When trigonal Ag2PbTiO4 (P-3m1) (under 4 GPa) is calculated with DFT (r2SCAN), the atomic volume is 14.4 Å3/atom.
We ran DFT (r2SCAN) on monoclinic Al2PSb (Cm) and found that its electronic density of states near the Fermi level (within about 0.2 eV) is 0.333 states/eV per atom.
We ran PET-OMat-S (machine-learned potential) on orthorhombic Ta5CrC3N3 (Imm2) and found that its bulk modulus K is 289 GPa.
We ran revPBE on orthorhombic ZrGe2SiO8 (Cmmm) ((001) biaxial strain, ε = +1.6%) and found that its energy relative to the unstrained structure is 4.398 meV per atom and its mean in-plane stress (negative in compression) is 4.086 GPa.
When tetragonal BaAg2PAs (I4mm) is calculated with DFT (PBEsol), the atomic volume is 21.6 Å3/atom.
We ran PBE+D3 on tetragonal LaSH (P4/nmm) and found that its Hill shear modulus is 42.10 GPa, its modulus of elasticity (Hill average) is 106.5 GPa, its second-order elastic constant C11 is 150.2 GPa, its second-order elastic constant C12 is 63.22 GPa, its second-order elastic constant C13 is 53.27 GPa and its second-order elastic constant C33 is 80.27 GPa.
When Fe2GaAs (P21) (-2% biaxial strain in the (001) plane) is calculated with MACE-MPA-0 (machine-learned potential), the atomic volume is 12.6 Å3/atom.
When trigonal Mn2PI (P3m1) is calculated with DFT (PBE) (remark: not the ground state), the magnetic moment is 1.91 Bohr magnetons per atom.